Computed values

Compound & System & Functional & Remark & Core-level Hf 4f7/2 binding energy (from the vacuum level of the adsorbate-free surface, calibrated to one measured line) [eV] \\
\hline
clean monoclinic HfO$_{2}$($\bar{1}$11) surface & surface Hf atom (bonded to 6 O, and to Br of the adsorbate; 1.1 Å below the adsorbate-free surface's top heavy atom) beside intact adsorbed HBr, coverage 0.76 per nm² & PBEsol ΔSCF on r²SCAN+rVV10 geometries & its lab check passed, but had no case like this; its calibration, in a metal, may not carry over; at best metastable, as a reacted form is lower; less sure for a transition metal in a compound & 21.50 \\